Crystal; Theory; Remark; Result
B(OH) + H₃Si–SiH₃ insertion reaction; r²SCAN (Psi4); -; "reaction energy ΔE -191.38 kJ mol⁻¹; singlet–triplet gap of the inserting species 242.30 kJ mol⁻¹"
in-film As-on-Si substitution with 5 Ti and 2 Si neighbours at the a-Ti₀.₅₀Si₀.₅₀-on-Si contact (site 14, wide sample 6); PET-MAD (a learned potential, unrelaxed); -; segregation energy E_seg from the bulk -0.444 eV
P_Si at the a-Ti₀.₃₃Si₀.₆₇/Si contact (plane 5, site 1, 4 Si neighbours, sample 1); a tunnelling model on r²SCAN (VASP, relaxed, k points: 4); -; log₁₀(ρc in Ω·cm²) -9.54
chemisorbed oxygen on Co(0001) with +2% lattice strain; BEEF-vdW (VASP); -; "O adatom adsorption energy (1/4 ML) -2.64 eV; O adsorption energy (θ = 1/4 → 1/2 ML) -1.79 eV; change in surface work function upon adsorption of 1/4 ML 0.59 eV; perpendicular O vibrational frequency at 1/4 ML 462 1/cm"
silicon atom hopping along the O-Si⁴⁺-O linkage at a thick interface between Si(001) and SiO₂ (model A, around site 18, Si-O-Si bond angles of 136° and 129°) at a strain of +5.0%; PET-MAD (a learned potential); -; "defect formation energy E_form, taking the atom in crystalline silicon as the reference 3.59 eV; activation energy for migration 1.56 eV"
P for Si in plane 3 (site 1, with 1 Ge and 3 Si as neighbours) at a contact of amorphous Ti0.33(Si,Ge)0.67 on Si0.5Ge0.5, sample 3; PET-MAD (a learned potential, unrelaxed); -; segregation energy E_seg from the bulk -0.505 eV
P migration along the Si³⁺–O–Si⁴⁺ bridge at the Si(001)/SiO₂ interface (model B, across site 2, ∠Si–O–Si = 125°) under -1.2% strain; PET-MAD (a learned potential); -; "defect formation energy E_form, taking the atom in crystalline silicon as the reference 4.47 eV; net energy change on hopping 0.0229 eV"
Zn hopping along Si⁴⁺-O-Si⁴⁺ in amorphous SiO2, model B (across 33: Si-O-Si 140°) at +6.0% strain; r²SCAN (CP2K, relaxed); -; "net energy change on hopping 0.0519 eV; activation energy for migration 2.96 eV"
oxygen adsorbed on a single atomic layer of rhenium over iridium on copper (111) subjected to +3.8% strain; r²SCAN (our DFT code); may be unconverged; change in surface work function upon adsorption of 1/4 ML 0.05 eV
O hop via Si(0)-Si(1+)-O (Si(001)/SiO₂ interface, model A, entry no. 16, r(Si-Si) = 2.34 Å, θ(Si-O-Si) = 139°); r²SCAN (VASP, relaxed, mesh: 3); -; "defect formation energy E_form, taking the atom in crystalline silicon as the reference -0.377 eV; net energy change on hopping 4.49 eV"
O/Pt(1 ML)/Cu/Pt(111) system subjected to -0.5% strain; the mean of r²SCAN and BEEF-vdW; -; "O adatom adsorption energy (1/4 ML) -0.745 eV; O adsorption energy (θ = 1/4 → 1/2 ML) -0.178 eV; layer inversion energy for the two outermost layers under adsorbed oxygen -0.13 eV atom⁻¹"
model 2 of the (101̄3) boundary between Ru grains with the most tightly packed atom removed from a supercell 2 times the base cell; LDA (CP2K, unrelaxed, minimal basis); -; grain boundary specific resistivity 0.4837 fΩ m²